First-principles data

formula; space group; theory; energy of formation [eV/atom]
orthorhombic Co1 Mo2 Ni1; Pmm2; r²SCAN; 0.08